Simulation summary

* cubic MgIn3 [Pm-3m]: r2SCAN G-modulus 11 GPa, elastic modulus (E) 32 GPa
* spinel Lu2MgS4: r2SCAN G-modulus 29 GPa, elastic modulus (E) 76 GPa
* orthorhombic MnRhBi3 [Cmmm]: r2SCAN+rVV10 G-modulus 13 GPa, elastic modulus (E) 35 GPa
* trigonal Fe3GaSi2 [P-3m1]: r2SCAN G-modulus 142 GPa, elastic modulus (E) 360 GPa
* cubic Sc3NbO [Pm-3m]: r2SCAN G-modulus 51 GPa, elastic modulus (E) 132 GPa
* tetragonal WO3 [P4/nmm]: r2SCAN+U+rVV10 G-modulus 101 GPa, elastic modulus (E) 256 GPa
* Y2ZrN [Immm]: r2SCAN+rVV10 G-modulus 31 GPa, elastic modulus (E) 82 GPa
* GdMnO3 [Pnma]: r2SCAN+U+rVV10 G-modulus 77 GPa, elastic modulus (E) 200 GPa
* orthorhombic TmMg7 [Cmcm]: r2SCAN G-modulus 19 GPa, elastic modulus (E) 49 GPa
* orthorhombic Hf3CuN [Cmcm]: r2SCAN G-modulus 92 GPa, elastic modulus (E) 235 GPa
* hexagonal SrPt3Al2 [P6/mmm]: r2SCAN G-modulus 75 GPa, elastic modulus (E) 191 GPa
* Fe6CoAl [P4/mmm]: r2SCAN G-modulus 91 GPa, elastic modulus (E) 232 GPa